Within LAK on r2SCAN geometries, an O atom (bonded to 3 In; 3.45 Å from the defect) at interstitial H (charge -1; as a hydroxyl; nearest metals In at 2.6 Å, In at 2.7 Å, In at 2.8 Å, Zn at 3.2 Å and In at 3.2 Å) in amorphous 4:1:1 indium-gallium-zinc oxide (remark: such values missed their lab check; a learned potential made the glass; it may ionize in a larger cell; metals trap two of the electrons, and in HSE06 such forms are almost never as stable as charge +1) is found to have an electric quadrupole coupling constant C_Q of the O-17 nucleus of 4.49 MHz.
A free-standing 0.39 nm thick (0001) film of Al<sub>3</sub>Ir in P6<sub>3</sub>/mmc, hexagonal (3 atomic planes, both surfaces ending in Al 1.32 Å above the adjacent Al/Ir plane as cut, [1-100] transport direction, at 300 K) was studied in r2SCAN meta-GGA (remark: not checked against measurements; magnetic here, unlike the bulk, perhaps spuriously; another spin state competes), where its ballistic conductance per unit width at E − E<sub>F</sub> = -0.2 eV equals 2.25 G₀/nm, its ballistic conductance per unit width at E − E<sub>F</sub> = -0.1 eV equals 2.80 G₀/nm, its ballistic conductance per unit width at E − E<sub>F</sub> = +0.1 eV equals 2.58 G₀/nm and its ballistic conductance per unit width at E − E<sub>F</sub> = +0.2 eV equals 2.47 G₀/nm.
Within r2SCAN ΔSCF, a complex of Si at the Y position and Al at the Y position in cubic yttrium oxide (charge +1, on the Y site with 6 O at 2.28 Å and the Y site with 6 O at 2.25 to 2.33 Å, atom: Al with 5 O at 1.84 to 2.07 Å, part of the defect) (remark: such values missed their lab check, which had only other elements) is found to have an Al 2p core-level shift with respect to Al_Y in the 0 charge state of 0.16 eV, an initial-state component of the Al 2p XPS chemical shift, referenced to aluminum substituting for yttrium in the 0 charge state of 0.22 eV and a final-state screening term in ΔE<sub>B</sub>(Al 2p) relative to Al_Y(q = 0) of -0.06 eV.
oxygen vacancy near the HfO<sub>2</sub>/GaN(0001) interface (depth 4.7 Å in a-HfO<sub>2</sub> from interface 2 with the N face (000-1) of GaN, site with 3 Hf neighbours) was studied in HISS (remark: one site in one model; shallow levels aren't counted; a lower structure may be missing), where its stable charge state at the VBM of GaN equals 2 e and its stable defect charge state at E<sub>F</sub> = E<sub>C</sub> of GaN equals 0.00 e.
Within r2SCAN ΔSCF on r2SCAN+rVV10 geometries, a C atom (in C10H10Ni; bonded to H and 2 C, and to Si of the surface) of reacted NiCp2 (turned into C11H13Ni (with CH3 from the slab, on Si)) on α-cristobalite SiO<sub>2</sub>(101) surface with 2.4 OSi(CH3)3 and 2.4 OH groups per nm² (areal coverage of 0.61 per square nanometer) (remark: not checked against measurements; one of several forms of this termination; other products may be lower) is found to have an E<sub>B</sub>(C 1s) − E<sub>B</sub>(C 1s of C bonded to 4 H in gas-phase CH<sub>4</sub>) of -2.32 eV, an initial-state part of BE(C 1s) − BE(1s of C bonded to 4 H in CH<sub>4</sub> gas) of 0.05 eV and a C 1s core-level shift minus its initial-state part, relative to C bonded to 4 H in gas-phase CH<sub>4</sub> of -2.37 eV.
Within r2SCAN meta-GGA, Co at the Ti position in anatase titanium dioxide (total spin moment of 4 μB in the -1 charge state and 3 μB in the -2 charge state) (remark: the host also self-traps holes; such energies were too low in their lab check) is found to have an E<sub>em</sub> for hole capture at q = -2 (vertical, if radiative) of 1.18 eV and a vertical absorption energy for exciting a valence band electron to the defect at charge -1 of 2.48 eV.
atomic Cl adsorbed on Si-terminated PtSi(011) (axes b < a < c) precovered with 10.1 Pt per nm² (supercell area of 1.58 nm²) was studied in rev-vdW-DF2 (remark: the surface itself rearranges; an adsorbed state may be short-lived), where its sum of net atomic Bader charges over the adsorbate equals -0.38 e, its adsorbate-induced work function change equals 0.06 eV and its highest-frequency harmonic mode of the adsorbate equals 211 cm^-1.
subsurface interstitial F under the Si-terminated Mo3Si(110) surface (the most weakly bound atom of an adsorbed layer of 4.4 F atoms/nm² (3 per cell), with the others left on the surface, most stable site up to 2.15 Å deep) was studied in rev-vdW-DF2, where its frequency ν of the softest of the three localized F modes with the host held fixed equals 337 cm^-1, its second lowest of the three F normal-mode frequencies in a rigid host equals 367 cm^-1 and its frequency ν of the stiffest of the three localized F modes with the host held fixed equals 478 cm^-1.
Within r2SCAN meta-GGA, substitutional Pd–V_Ni pair diffusion along the Σ3 (112)[1-10] symmetric tilt grain boundary in CsCl-type NiAl (remark: not checked against measurements) is found to have a defect segregation energy with respect to bulk NiAl (negative = bound) of -0.27 eV.
A C atom (bonded to H, O and 2 C; one of 3 alike) of intact adsorbed Al(OiPr)3 on hydroxylated α-Al2O3(0001), with 15.3 bridging OH per nm² (coverage 0.73 per nm²) was studied in r2SCAN ΔSCF on r2SCAN+rVV10 geometries (remark: not checked against measurements), where its core-level C 1s binding-energy shift (relative to C bonded to H, O and 2 C in gaseous Al(OiPr)3) equals -1.06 eV, its initial-state part of the C 1s shift (relative to C bonded to H, O and 2 C in gaseous Al(OiPr)3) equals -0.27 eV and its final-state (screening) part of the C 1s shift (relative to C bonded to H, O and 2 C in gaseous Al(OiPr)3) equals -0.79 eV.
Within scalar-relativistic MP2, a neutral Lu atom interacting with a second neutral Lu atom in vacuum (most stable electronic state found, E = 0 for the dissociated atoms) (remark: not checked against measurements; far from CCSD(T), as second order isn't enough) is found to have an interatomic potential at 1.5 Å of 23.88 eV, an interatomic potential at 1.6 Å of 15.58 eV and an interatomic potential at 1.8 Å of 6.347 eV.
Within DD-r2SCAN, a complex of a Te substitutional and a C substitutional in diamond cubic silicon in Fd-3m, cubic (total spin moment of 1 μB in the +1 charge state and 0 μB in the 0 charge state) (remark: such values missed their lab check) is found to have a Franck–Condon relaxation energy in charge state +1 after a vertical transition from charge state 0 of 0.12 eV, a Huang–Rhys factor in charge state +1, starting from the geometry of charge state 0 of 3.3, an effective phonon energy at charge +1, +1/0 configuration coordinate of 35 meV, a Franck–Condon relaxation energy in charge state 0 after a vertical transition from charge state +1 of 0.12 eV, a Huang–Rhys factor in charge state 0, starting from the geometry of charge state +1 of 3.1 and an effective phonon energy at charge 0, +1/0 configuration coordinate of 37 meV.
A complex of an interstitial H atom and Ca at the Al position in wurtzite aluminum nitride in P6<sub>3</sub>mc, hexagonal (charge -1, spin 1/2, about Cs symmetry, nucleus: Al with 4 N at 1.88 to 1.90 Å, 4.02 Å from the atom with the most spin) was studied in HSE06 hybrid DFT (remark: this charge is never the stable one; the isotropic part lacks core polarization), where its isotropic hyperfine parameter a for ²⁷Al equals 23.8 MHz and its ²⁷Al dipolar hyperfine coupling b (A<sub>∥</sub> = a<sub>iso</sub> + 2b) equals 2.20 MHz.
An O atom (bonded to 3 In; 3.99 Å from the defect) at interstitial H (charge -1; as a hydroxyl; nearest metals Ga at 2.4 Å, In at 2.7 Å, In at 2.8 Å, Ga at 2.8 Å and In at 3.0 Å) in amorphous In-Ga oxide (In:Ga = 2:1) was studied in r2SCAN meta-GGA (remark: such values missed their lab check; a learned potential made the glass; it may ionize in a larger cell; metals trap two of the electrons, and in HSE06 such forms are almost never as stable as charge +1), where its electric quadrupole coupling constant C_Q of the O-17 nucleus equals -3.44 MHz and its asymmetry parameter η of the electric field gradient tensor equals 0.84.
Within r2SCAN on HSE06 geometries, a complex of C on the Si site and C on the Si site in 3C-silicon carbide in F-43m, cubic (3C polytype, charge +1, spin 1/2, about Cs symmetry, nucleus: Si with 4 C at 1.88 to 1.92 Å, 4.3 Å from the atom with the most spin) (remark: the isotropic part lacks core polarization) is found to have an A<sub>iso</sub>(²⁹Si) of -14.1 MHz and an anisotropic HF interaction constant b for ²⁹Si (defined by A∥ = a + 2b) of -2.09 MHz.
A Zn atom (bonded to 4 O; 3.95 Å from the defect) at an O vacancy with one H 4.2 Å away (charge -1; as H on metal; the missing O was bonded to 2 In and 2 Zn; the metals nearest to the vacant site are In at 1.6 Å, Zn at 2.0 Å, Zn at 2.5 Å, In at 3.1 Å and Zn at 3.3 Å) in amorphous In-Zn oxide (In:Zn = 1:2) was studied in LAK on r2SCAN geometries (remark: such values missed their lab check; a learned potential made the glass; it may ionize in a larger cell; metals trap two of the electrons, and in HSE06 such forms are almost never as stable as charge +1), where its electric quadrupole interaction constant C_Q(⁶⁷Zn) equals 20.0 MHz.
Within HSE06-D3(BJ)//r2SCAN+rVV10, the reaction N-H* + Sb(NMe2)3 → N-Sb(NMe2)2* + HNMe2 (first ligand exchange) on β-Si3N4(0001) with 6.0 NH2 and 6.0 NH per nm² (1.50 nm² cell) (remark: not checked against measurements; includes a rearrangement after desorption) is found to have a desorption energy of the gas-phase product of -0.48 eV.
Within r2SCAN-D4//ωB97X-D3(BJ), the gas-phase dissociative electron attachment e⁻ + IrCp(CO)(thf) → IrCp(CO)⁻ + THF (thf: tetrahydrofuran) (remark: not checked against measurements) is found to have a thermochemical threshold E<sub>th</sub>(0 K) of -0.55 eV.
The recoil ejection of NH from the surface of GaN(10-10) with a single OH on each outermost Ga and a single H on each outermost N (NH recoiling as a unit along the outward normal, bound to the surface by 3 N–Ga bonds, its N initially 2.22 Å below the uppermost atom, 0.99 nm² supercell at 0 K) was studied in r2SCAN molecular dynamics (remark: not checked against measurements; the threshold for a recoil of one of its atoms alone could be quite different), where its minimum recoil kinetic energy needed to escape the surface equals 8.20 eV and its threshold recoil energy / frozen-atom removal energy equals 1.25.
Within harmonic transition-state theory on rev-vdW-DF2, the reaction RhCp(CO)2* → Rh(CO)2* + (Cp)* on Rh(111) precovered with 7.6 CO per nm² (supercell area of 1.57 nm²) (remark: this method missed its lab check on clean surfaces' barriers; DFT didn't follow the whole path; may be too fast, as any rise to the separated fragments isn't counted) is found to have a lg(k<sub>fwd</sub>/s⁻¹) at 200 °C of -2.7, a lg(k<sub>fwd</sub>/s⁻¹) at 300 °C of -0.1, a lg(k<sub>fwd</sub>/s⁻¹) at 400 °C of 1.8 and a log₁₀ of the reaction probability per gas-surface collision at 300 °C, without blocking by the layer of 0.0.
In on the P site in zinc blende indium phosphide (charge -1, spin 1/2, about Cs symmetry, nucleus: In with 3 P at 2.54 to 2.56 Å and 1 In at 2.79 Å, 2.79 Å from the atom with the most spin) was studied in r2SCAN on HSE06 geometries, where its Voronoi spin population of the atom equals 0.218 electrons.
polar o-ZrO<sub>2</sub> with 3.12% of the cations replaced by Be and 1.56% of the O sites left vacant as compensation (ε<sub>xx</sub> = ε<sub>yy</sub> = 0% referred to the polar phase's (111) plane, this phase's own lowest-energy orientation, one SQS realization, Zr<sub>31</sub>BeO<sub>63</sub>) was studied in HSE06 on r2SCAN+rVV10 geometries (remark: not checked against measurements), where its theoretical E<sub>g</sub> (counting any defect levels) equals 5.15 eV.
gaseous GaHMe2 (name: hydridodimethylgallium) was studied in binary-encounter-Bethe (BEB) theory on G0W0 levels//ωB97X-D3(BJ) (remark: not checked against measurements), where its total electron ionization cross section at 100 eV equals 9.88 Å², its total electron ionization cross section at 200 eV equals 7.94 Å², its total electron ionization cross section at 500 eV equals 4.84 Å² and its total electron ionization cross section at 1000 eV equals 3.03 Å².
Within HSE06 hybrid DFT, a complex of S at the O position and Mg at the Ga position in monoclinic gallium oxide (most stable configuration of each charge state) (remark: not checked against measurements) is found to have an Ω<sub>rel</sub> for q = +3 with E<sub>F</sub> at the valence-band maximum of 17.6 Å³, a relaxation volume in charge state +3 with the Fermi level at the conduction band minimum of 39.9 Å³, a gradient of formation energy against tensile biaxial strain, (001) plane, charge +3, p-type limit (E<sub>F</sub> at VBM) of -116 meV/% and a strain coefficient of the formation energy for uniaxial stress along [100], tension positive, charge state q = +3, E<sub>F</sub> = VBM of 22 meV/%.